DFT results

Task: estimate the PBEsol result for a neutral Pb vacancy (next to 2 Se and 4 Te) in Pb6SSe2Te3 [P1] (24-atom cell).
Answer: average nearest-neighbor outward relaxation at the defect site -0.048 angstrom and largest host-atom relaxation distance 0.309 angstrom

Q: What does r2SCAN give for a neutral vacancy on the Sc sublattice (site 1 of 2) in scandium indium gallium nitride ScInGaN3 [P3m1] (36-atom simulation cell)?
A: The average nearest-neighbor outward relaxation at the defect site is 0.196 angstrom and the largest host-atom relaxation distance is 0.222 angstrom.

Q: What does r2SCAN give for a neutral Pt-on-Mo antisite (site 1 of 4) in Mo9Pt2Ag [P2/m] (24-atom cell)?
A: The average nearest-neighbor outward relaxation at the defect site is 0.001 angstrom and the largest host-atom relaxation distance is 0.056 angstrom.

Task: estimate the r2SCAN result for a neutral P vacancy (site 1 of 2) in In7P2Sb5 [Cm] (42-atom cell).
Answer: average nearest-neighbor outward relaxation at the defect site -0.065 angstrom and largest host-atom relaxation distance 0.766 angstrom

Q: What does r2SCAN give for a neutral vacancy on the Ti sublattice in intermetallic HfTiMoNi [P4mm] (32-atom simulation cell)?
A: The average nearest-neighbor outward relaxation at the defect site is 0.000 angstrom and the largest host-atom relaxation distance is 0.209 angstrom.

Q: What does r2SCAN give for a neutral vacancy on the H sublattice (site 2 of 3) in ordered Rb0.8K0.2H [R-3m] (40-atom simulation cell)?
A: The average nearest-neighbor outward relaxation at the defect site is 0.098 angstrom and the largest host-atom relaxation distance is 0.101 angstrom.

Q: What does r2SCAN give for a neutral vacancy on the Ag sublattice in Ag2AlInPd2Zr2 [P-4m2] (32-atom simulation cell)?
A: The average nearest-neighbor outward relaxation at the defect site is -0.064 angstrom and the largest host-atom relaxation distance is 0.252 angstrom.

Task: estimate the r2SCAN result for neutral Zr on the Y site in yttrium zirconium nitride YZrN2 [P4/mmm] (32-atom simulation cell).
Answer: average nearest-neighbor outward relaxation at the defect site -0.064 angstrom and largest host-atom relaxation distance 0.070 angstrom

Task: estimate the r2SCAN result for a neutral vacancy on the Mg sublattice (site 1 of 2) in Mg2SSe5Zn4 [P3m1] (48-atom simulation cell).
Answer: average nearest-neighbor outward relaxation at the defect site -0.127 angstrom and largest host-atom relaxation distance 0.176 angstrom

Task: estimate the r2SCAN result for a neutral vacancy on the Ni sublattice (site 1 of 3) in intermetallic MnFe2CoNi8 [P4/mmm] (48-atom simulation cell).
Answer: average nearest-neighbor outward relaxation at the defect site -0.029 angstrom and largest host-atom relaxation distance 0.077 angstrom

Q: What does r2SCAN give for neutral Hf on the Fe site (14-fold site) in intermetallic Hf3TaFe4 [P4/mmm] (32-atom simulation cell) (remark: doubtful)?
A: The average nearest-neighbor outward relaxation at the defect site is 0.057 angstrom and the largest host-atom relaxation distance is 0.098 angstrom.

Task: estimate the r2SCAN result for a neutral vacancy on the Ag sublattice (5-fold site) in intermetallic Sr2Ag3AlSn4 [P-4m2] (30-atom simulation cell).
Answer: average nearest-neighbor outward relaxation at the defect site -0.133 angstrom and largest host-atom relaxation distance 0.241 angstrom